DFT results

compound, space group, functional, result
NaAgGeBr4, Imma, r2SCAN+rVV10 shifted to the HSE06 gap, "index of refraction along a at a wavelength of 589 nm 2.20; n (E ∥ b, λ = 589 nm) 2.21; refractive index n in the crystallographic c direction at λ = 589 nm 2.25"
Cs2CaZnF6, P-3m1, r2SCAN shifted to the HSE06 gap, ordinary refractive index at 589 nm 1.46; refractive index n in the crystallographic c direction at λ = 589 nm 1.48
LaRhO3 (lanthanum rhodate), Pnma, r2SCAN shifted to the HSE06 gap, "index of refraction along a at a wavelength of 589 nm 3.20; n (E ∥ b, λ = 589 nm) 3.07; refractive index n in the crystallographic c direction at λ = 589 nm 3.12"
Cu2MgF6, Pnnm, r2SCAN shifted to the HSE06 gap, "index of refraction along a at a wavelength of 589 nm 1.48; n (E ∥ b, λ = 589 nm) 1.51; refractive index n in the crystallographic c direction at λ = 589 nm 1.52"
LiNbAs2O7, P1, r2SCAN shifted to the HSE06 gap, RI at 589 nm (vibration direction 42° from b) 1.87; RI at 589 nm (vibration direction 26° from a) 2.00; principal index of refraction at λ = 589 nm with vibration direction 47° from c 2.06
KTl3F6, I4/m, r2SCAN shifted to the HSE06 gap, ordinary refractive index at 589 nm 1.74; refractive index n in the crystallographic c direction at λ = 589 nm 1.75
LiBa4Pu3O12, C2/m, r2SCAN shifted to the HSE06 gap, "589 nm index of refraction with vibration direction nearly normal to (001) 2.08; n (E ∥ b, λ = 589 nm) 2.09; RI at 589 nm (vibration direction 6° from a) 2.17"
Ti3NbV2(PO4)6, R3, r2SCAN+U shifted to the HSE06 gap, ordinary refractive index at 589 nm 1.62; refractive index n in the crystallographic c direction at λ = 589 nm 1.77
C12H14CdN4O7S, Cc, r2SCAN+rVV10 shifted to the HSE06 gap, "principal index of refraction at λ = 589 nm with vibration direction 14° from c 1.68; RI at 589 nm (vibration direction 12° from a) 1.80; n (E ∥ b, λ = 589 nm) 1.88"
MgAl2B28, Cm, r2SCAN shifted to the HSE06 gap, "589 nm index of refraction with vibration direction nearly normal to (001) 3.30; RI at 589 nm (vibration direction 9° from a) 3.42; n (E ∥ b, λ = 589 nm) 3.49"
Rb3Mn2Br5Cl2, I4/mmm, r2SCAN+U+rVV10 shifted to the HSE06 gap, ordinary refractive index at 589 nm 1.81; refractive index n in the crystallographic c direction at λ = 589 nm 1.79
MnVF5, Immm, r2SCAN+U shifted to the HSE06 gap, "index of refraction along a at a wavelength of 589 nm 1.50; n (E ∥ b, λ = 589 nm) 1.50; refractive index n in the crystallographic c direction at λ = 589 nm 1.55"
BaY2ZnS5, I4/mcm, r2SCAN shifted to the HSE06 gap, ordinary refractive index at 589 nm 2.64; refractive index n in the crystallographic c direction at λ = 589 nm 2.61
Rb2GeBr2Cl4, I4/mmm, r2SCAN+rVV10 shifted to the HSE06 gap, ordinary refractive index at 589 nm 1.84; refractive index n in the crystallographic c direction at λ = 589 nm 1.92
FeInVF6, C2, r2SCAN+U shifted to the HSE06 gap, "principal index of refraction at λ = 589 nm with vibration direction 38° from c 1.65; n (E ∥ b, λ = 589 nm) 1.66; RI at 589 nm (vibration direction 38° from a) 1.70"
SrPaMoO6, P-31c, r2SCAN shifted to the HSE06 gap, ordinary refractive index at 589 nm 2.15; refractive index n in the crystallographic c direction at λ = 589 nm 1.66
Sr3Th3UN8, R-3m, r2SCAN shifted to the HSE06 gap, ordinary refractive index at 589 nm 2.78; refractive index n in the crystallographic c direction at λ = 589 nm 2.45
alpha-LAH, P21/c, r2SCAN shifted to the HSE06 gap, "RI at 589 nm (vibration direction 46° from a) 1.69; n (E ∥ b, λ = 589 nm) 1.71; principal index of refraction at λ = 589 nm with vibration direction 23° from c 1.71"
CrVF6, R-3, r2SCAN+U shifted to the HSE06 gap, ordinary refractive index at 589 nm 1.63; refractive index n in the crystallographic c direction at λ = 589 nm 1.64
PuTeBr, Cmcm, r2SCAN+rVV10 shifted to the HSE06 gap, "index of refraction along a at a wavelength of 589 nm 2.62; n (E ∥ b, λ = 589 nm) 2.28; refractive index n in the crystallographic c direction at λ = 589 nm 2.70"
C15H13Cl2N3O5, Cc, r2SCAN+rVV10 shifted to the HSE06 gap, "RI at 589 nm (vibration direction 38° from a) 1.74; principal index of refraction at λ = 589 nm with vibration direction 39° from c 1.76; n (E ∥ b, λ = 589 nm) 1.83"
CsTiSe2S, P-1, r2SCAN+rVV10 shifted to the HSE06 gap, principal refractive index at 589 nm approximately along b* 2.46; principal index of refraction at λ = 589 nm with vibration direction 5° from c 2.97; RI at 589 nm (vibration direction 25° from a) 4.79
chiolite-type Na5Fe3F14, P4/mnc, r2SCAN+U shifted to the HSE06 gap, ordinary refractive index at 589 nm 1.47; refractive index n in the crystallographic c direction at λ = 589 nm 1.49
CsAgTcBr6, P312, r2SCAN+rVV10 shifted to the HSE06 gap, ordinary refractive index at 589 nm 2.37; refractive index n in the crystallographic c direction at λ = 589 nm 2.04